Calculated properties

According to rev-vdW-DF2, the reaction SiH2F* → SiHF* + H* on Ir(211) (remark: this method missed its lab check; a pose with a barely broken bond is lower; the saddle is mainly another motion than the bond's breaking) has a forward activation barrier from the adsorbed reactant of 0.12 eV.
At the transition-state theory on RPBE//r²SCAN+rVV10 level, the reaction H* + H* → H2(g) (recombinative desorption) at two top atoms that surface each other across a trough (Si-H and Si-H) on H-covered Si(110) (1.25 nm² cell) (remark: r2SCAN+rVV10 missed its lab check on barriers) shows a lg(k/s⁻¹) at 400 °C of -2.4, a lg(k/s⁻¹) at 600 °C of 1.5, a lg(k/s⁻¹) at 800 °C of 4.0 and a lg(k/s⁻¹) at 1000 °C of 5.7.
According to DD-PBE0, Cl on O's site in amorphous In-Ga-Zn oxide (In:Ga:Zn = 3:2:1) (at an O site originally bonded to Ga at 1.89 Å, Zn at 1.94 Å, In at 2.18 Å, In at 2.49 Å) (remark: a learned potential made the glass; not checked against measurements; one site in one model) has a V_O filling energy per ½Cl2 (charge 0 vacant, +1 occupied, ε_F at the CBM, negative if energy is released) of -1.61 eV and a V_O filling energy per ½Cl2 (charge +2 vacant, +1 occupied, ε_F at the CBM, negative if energy is released) of -2.38 eV.
At the r²SCAN+rVV10 level, wurtzite Al0.75Sc0.25N with Ga on 50% of the cation sites (stress-free, one quasi-random Ga24Sc12Al12N48 cell, uniform polarization reversal through the layered hexagonal structure) (remark: this method missed its lab check; real films switch at far lower fields) shows an intrinsic E_c from the steepest slope of the path (forward) of 24.9 MV/cm and an E_c,int from the path's maximum slope, backward direction of 24.5 MV/cm.
At the r²SCAN+rVV10 level, HfCl4 adsorbed on a full inhibitor layer of 1-hexene (bound by BuCHCH2 → C6H11* + ½ H2; 3.4 per nm²), less one molecule per cell, on bare W(110) (1.48 nm² cell) (remark: not checked against measurements; it binds more strongly between the inhibitors) shows a molecular ΔE_ads (negative for binding) of -0.65 eV.
According to r²SCAN+rVV10, the band of the rock of NH2 bonded to Ga (mixed with the wag of NH2 bonded to Ga; 6 modes per cell) on GaN(10-10) surface with each top-layer Ga capped by one NH2 and each top-layer N by one H (1.0 nm² cell) has a harmonic freq. (intensity-weighted avg.) of 847 cm⁻¹ and a ν̃_harm with H replaced by ²H of 618 cm⁻¹.
At the rev-vdW-DF2 level, a parallel-oriented MoSe2 bilayer during a lateral shift of its top layer from AbA BcB to AbA CaC stacking (under a vertical pressure of 1 GPa, sites lettered from the bottom, anions in capitals) (remark: not checked against measurements; sensitive to the choice of valence shells) shows an energy per unit length of a shear soliton (FK model) of 1.086 eV/nm, a tensile-type domain boundary energy (Frenkel-Kontorova) of 1.735 eV/nm and a Frenkel–Kontorova soliton width for a tensile wall of 5.02 nm.
According to r²SCAN, a Zn atom (bonded to 4 O; 2.50 Å from the defect) at an O vacancy holding two H (charge +2; as one H on metal and a hydroxyl; the missing O was bonded to 2 Ga and 1 Zn; nearest metals Ga at 1.7 Å, Ga at 1.9 Å, In at 4.0 Å, Ga at 4.0 Å and Zn at 4.2 Å) in amorphous InGaZnO4 of low density (5.24 g/cm³) (remark: such values missed their lab check; a learned potential made the glass) has a ⁶⁷Zn NMR quadrupolar coupling parameter C_Q of 15.5 MHz and a quadrupole asymmetry parameter η of 0.32.
At the HSE level, an O atom (bonded to 3 Al at 1.71 to 1.87 Å; 2.7 Å from the defect's centre; 5.2 Å into the amorphous Al2O3 from the interface at the Ga face (0001) of Al0.25Ga0.75N) at an O vacancy (charge +1; spin moment 1 μB; 3.2 Å into the amorphous Al2O3 from the interface at the N face (000-1) of Al0.25Ga0.75N) in a stack of Al2O3-on-Al0.25Ga0.75N heterostructure with (0001) substrate orientation (remark: one small model of the interface; the glass has partly ordered) shows a ground-state intrinsic atomic orbital charge q_IAO of O of -0.89 e.
According to PBEsol on rescaled r²SCAN geometries, a free-standing 1.23 nm thick (100) film of Ag [Fm-3m, no. 225] (6 atomic layers, 300 K, current along [001]) (remark: not checked against measurements) has a Sharvin conductance per unit width with E_F shifted by -0.2 eV of 12.5 G₀/nm, a Sharvin conductance per unit width with E_F shifted by -0.1 eV of 12.6 G₀/nm, a Sharvin conductance per unit width with E_F shifted by +0.1 eV of 13.0 G₀/nm and a Sharvin conductance per unit width with E_F shifted by +0.2 eV of 13.3 G₀/nm.
According to r²SCAN with HSE06 band edges, the Zn_i defect in sellaite (F2Mg) (remark: a lower state may be missing; such peaks were too low in GaN) has a free-to-bound emission peak (radiative hole capture, initial q = 0) of 4.15 eV.
At the RPBE//r²SCAN+rVV10 level, the removal of one surface atom as H2O(g) on initially bare wurtzite ZnO(10-10), after adsorbing 1.5 HF per nm² (1.34 nm² cell) (remark: not checked against measurements; an upper bound) shows a minimum removal energy over the sites sampled, any ligands coming from the surface of 1.42 eV.
According to r²SCAN, the Re_Al defect in wurtzite AlN (in its lowest form at each charge) (remark: not checked against measurements) has a relaxation volume at charge +1, Fermi level at the top of the valence band of 4.4 Å^3, a relaxation volume in charge state +1 with the Fermi level at the conduction band minimum of 11.2 Å^3, a sensitivity of the defect formation energy to biaxial tensile strain in the (001) plane, charge state +1, electron chemical potential at the VBM of -69 meV/%, a strain sensitivity of the defect formation energy under [100] uniaxial tensile stress, signed minimum over orientations (q = +1, Fermi level at VBM) of -34 meV/% and a max. dE_f/dε over orientations (uniaxial stress ∥ [100], tensile ε > 0, q = +1, E_F = E_VBM) of -14 meV/%.
According to LAK + Boltzmann transport with a constant mean free path, CRu3Sc [Pm-3m, no. 221] (r2SCAN structure) (remark: the same calculation in r2SCAN missed its lab check) has an apparent Hall density at T = 295 K based on the magnitude of the average R_H of 3.42 ×10²² cm⁻³ and a Hall-effect mobility at 295 K per nm of carrier mean free path of 1.29 cm²/Vs.
According to r²SCAN+rVV10//rev-vdW-DF2, the reaction CH2CH2OH* → CHCH2OH* + H* on Ru(0001) (remark: not checked against measurements) has an energy change of the surface reaction, each species adsorbed on its own of -0.30 eV.
According to HSE06 on r²SCAN+rVV10 geometries, the polar Pca2₁ phase of Hf0.5Zr0.5O2 with 12.5 cat.% Y and 12.5 cat.% Nb (stress-free, one quasi-random Hf12Zr12Y4Nb4O64 cell) (remark: not checked against measurements) has a calculated E_g (counting any defect levels) of 4.5 eV.
According to scalar-relativistic LDA, an isolated neutral Cr–Cr atom pair (lowest electronic state found, head-on collision, by centre-of-mass energy) (remark: not checked against measurements) has a r_min at 1 eV of 1.310 Å, a r_min at 3 eV of 1.270 Å, a r_min at 10 eV of 1.183 Å, a r_min at 30 eV of 1.053 Å, a r_min at 100 eV of 0.863 Å and a r_min at 300 eV of 0.684 Å.
According to ωB97M-V/C-PCM//B3LYP-D4, the aqueous cleavage of the Si-Cl bond of Si(SiH3)3-Cl (a cluster model of silicon after a halogen's etch) by F⁻ (no further explicit waters, etchant at 1 mol/L, direct path with no adduct) (remark: this method missed its lab check; rough, as its top isn't a saddle; with so few waters the separated reactants lie too high, so the etchant seems too reactive) has a largest free energy barrier at 25 °C measured from the reactants or any preceding minimum of 20.1 kJ mol⁻¹ and a log10 of the pseudo-first-order Eyring rate constant per bond in s⁻¹ at 25 °C and 1 mol/L etchant of 9.3.
At the r²SCAN+rVV10 level, one Mn atom on free-standing pristine monolayer 1H-WSe2 (at the transition state for passing through) shows a ΔE_def(sheet) of 4.11 eV.
According to ωB97M-V/SMD//B3LYP-D4 with no outer waters, aqueous [Au(C2H3N3)(H2O)]⁺ (linear, singlet, ligand bound by 1 ring N, protonated at ring N; ligand, in any protonation state: 1,2,4-triazole) has an Au–N(ring) WBI of 0.45 and a Wiberg bond index (WBI) of the Au–water bond of 0.28.
According to optB88-vdW//rev-vdW-DF2, the reaction SiCl2OCH(CH2N(CH3)2)(CH3)* → SiClOCH(CH2N(CH3)2)(CH3)* + Cl* on Ni/Si-terminated NiSi(010) (axes b < a < c) (remark: the same calculation in rev-vdW-DF2 missed its lab check; the surface itself rearranges) has a forward activation barrier from the adsorbed reactant of 0.61 eV.
At the HSE06 on r²SCAN geometries level, an O atom (bonded to 3 In and 1 Ga; 2.67 Å from the defect) at an O vacancy (charge 0; the missing O was bonded to 1 In, 1 Ga and 1 Zn; nearest metals In at 1.9 Å, Zn at 2.0 Å, Ga at 2.0 Å, Zn at 3.2 Å and Zn at 3.3 Å) in amorphous In-Ga-Zn oxide (In:Ga:Zn = 1:1:4) (remark: such values missed their lab check; a learned potential made the glass; it may ionize in a larger cell) shows a C_Q (e²qQ/h) of ¹⁷O of -3.49 MHz.
According to ωB97M-V//ωB97X-D3(BJ), RuOF4⁺ → O⁺ + RuF4 in the gas phase (remark: not checked against measurements) has a ΔE of dissociation at 0 K of 4.78 eV.
According to scalar-relativistic MP2, an isolated pair of neutral Rh and La atoms (lowest electronic state found, relative to the separate atoms) (remark: not checked against measurements; less sure, as one determinant describes the pair poorly) has an interaction potential at an internuclear distance of 0.8 Å of 673.3 eV and an interaction potential at an internuclear distance of 1.5 Å of 14.95 eV.
According to harmonic transition-state theory on rev-vdW-DF2, scission of chemisorbed SiCl2CH3 into adsorbed SiClCH3 and adsorbed Cl on CsCl-type RuSi(110) with Ru/Si termination (remark: this method missed its lab check on barriers) has a decadic logarithm of the forward rate coefficient in s⁻¹ at 200 °C of 5.5, a decadic logarithm of the forward rate coefficient in s⁻¹ at 300 °C of 6.8, a decadic logarithm of the forward rate coefficient in s⁻¹ at 400 °C of 7.7 and a log10 of the reverse rate coefficient in s⁻¹ per surface site at 300 °C, for unit coverages of the reacting species of 10.1.
At the r²SCAN+rVV10 level, MgCp2 adsorbed on a free monolayer of MoS2 (coverage 0.72 per nm², intact) shows a nearest nonbonded approach of adsorbate C to surface S of 3.29 Å.
According to PBE0-D3(BJ)/SMD//B3LYP-D4, the aqueous cleavage of the Si-O bond of Si(OH)2-O in the ring Si(OH)2O(Si(OH)2O)3 (a cluster model of SiO2) by HF2⁻ (3 further explicit waters, etchant at 1 mol/L, an alternative to the lowest path found, associative path) (remark: this method missed its lab check) has a largest free energy barrier at 25 °C measured from the reactants or any preceding minimum of 61.0 kJ mol⁻¹.
According to CCSD(T)//ωB97X-D3(BJ), the formation of the CO⁺/AlF3⁻ ion pair in electron collisions with free AlF3(CO) molecules (remark: not checked against measurements) has a thermochemical onset at 0 K of 13.66 eV.
According to transition-state theory on rev-vdW-DF2//r²SCAN+rVV10, the reaction O-[C5H13O2Si]* + Hf(NEtMe)4 → O-Hf(NEtMe)3* + [C5H13O2Si]NEtMe (Hf(NEtMe)4 = tetrakis(ethylmethylamido)hafnium) at a full inhibitor layer of trimethoxy(propyl)silane (bound by Si(nPr)(OMe)3 + H* → SiC5H13O2* + CH4O; 2.8 per nm²), less one molecule per cell, on a-SiO2 with an OH site density of 4.1 sites/nm² (1.45 nm² cell, gas at 10 Pa) (remark: not checked against measurements; crowded by its periodic images; one patch of a glass that a learned potential made; the slab has a lower form; with estimated vibrations) has a log10 of the net turnover frequency in s⁻¹ at 150 °C, neglecting competing reactions of -25.7, a log10 of the net turnover frequency in s⁻¹ at 250 °C, neglecting competing reactions of -22.3 and a log10 of the net turnover frequency in s⁻¹ at 350 °C, neglecting competing reactions of -20.0.
At the HSE level, the Cu_i defect in m-HfO2 (charge +2, spin 1/2, about Ci symmetry, nucleus: O with 1 Cu at 1.91 Å and 3 Hf at 2.15 to 2.21 Å, 1.91 Å from the atom with the most spin, mean of 2 alike) shows a smallest-magnitude principal value of the ¹⁷O hyperfine tensor of -23.5 MHz, a ¹⁷O A-tensor eigenvalue of intermediate magnitude of -23.8 MHz, a largest-magnitude principal value of the ¹⁷O hyperfine tensor of -72.6 MHz and a core correction A_1c to the ¹⁷O Fermi-contact hyperfine coupling of 12.9 MHz.
At the scalar-relativistic MP2 level, an isolated pair of neutral Ne and Xe atoms (lowest electronic state found, relative to the separate atoms) (remark: the same calculation in r2SCAN missed its lab check on noble gases' repulsion below 80 eV) shows an interaction potential at an internuclear distance of 1.2 Å of 42.34 eV, an interaction potential at an internuclear distance of 1.3 Å of 29.73 eV, an interaction potential at an internuclear distance of 1.4 Å of 21.51 eV, an interaction potential at an internuclear distance of 1.5 Å of 15.86 eV, an interaction potential at an internuclear distance of 1.6 Å of 11.75 eV and an interaction potential at an internuclear distance of 1.8 Å of 6.367 eV.
According to HSE06 on r²SCAN+rVV10 geometries, monoclinic (P21/c) Hf0.5Zr0.5O2 with Sr on 9.38% of the cation sites and compensating vacancies on 4.69% of the O sites (stress-free, one quasi-random Zr15Hf14Sr3O61 cell) (remark: not checked against measurements) has an offset of the highest occupied level from that of the polar Pca2_1 phase, aligned at the anions of -0.04 eV and an E_CBM − E_CBM(polar Pca21 phase), aligned at the anions of -0.17 eV.